First-principles data

HSE06 predicts that Ge replacing Si (Ge_{Si}) in 4H-SiC (P63mc, #186) (4H polytype, hexagonal (h) Si site, neutral) has a distance between Ge and its 3 nearest C neighbours of 1.95 Å, a force constant k of the Ge–C stretch (3 nearest C atoms) of 11.4 eV/Å², an interatomic distance r(Ge–C) to the 4th closest C atom of 1.96 Å and a k_stretch(Ge–C) for the 4th nearest C of 10.7 eV/Å².